Calculated properties

1. Pt (space group Fm-3m, No. 225), substitutional Re on the Pt site at the 1/2⟨110⟩ 60° dislocation, b = 1/2⟨110⟩, line direction ⟨110⟩, slip plane (111), defect spacing of 8.3 Å along the line: DFT (PBEsol) shortest interatomic distance to Re in the bulk crystal 2.73 angstrom, Löwdin charge of Re in the bulk 0.22 e
2. Ta (space group Im-3m, No. 229), Re_Ta at the 1/2⟨111⟩ screw dislocation, 1/2⟨111⟩ dislocation, line along ⟨111⟩, one defect every 8.5 Å along the dislocation: DFT (PBEsol) shortest interatomic distance to Re at the core 2.72 angstrom, Löwdin charge on Re at the dislocation core 0.19 e, core-centre distance of the minimum-energy site 5.8 angstrom, Voronoi excess volume of its most favourable core site before segregation -0.3 %